First-principles data

N on Si's site near the interface of nitrided SiO2 on Si(001), 2.6 Å into the Si from interface 1 by TASK (remark: one site in one model; shallow levels aren't counted; includes a wider rearrangement of the stack; its rebonding leaves an atom further out short of a bond) -> stable charge state q for E_F = E_V (Si) 1 e, defect charge state with the Fermi level at the Si conduction band edge -1 e